Computed values

Formula & System & Method & Remark & Segregation energy from a substitutional site in bulk Al (negative if bound) [eV] \\
\hline
Al(Ti) Σ11 (332)/[1$\bar{1}$0] symmetric tilt grain boundary, fcc Al host with Ti at the boundary & Al substitutional site, 1.7 Å off the boundary plane, 1 solute/1.12 nm² & DFT (r2SCAN) & this method missed its lab check; may depend on the cell's size & -0.11 \\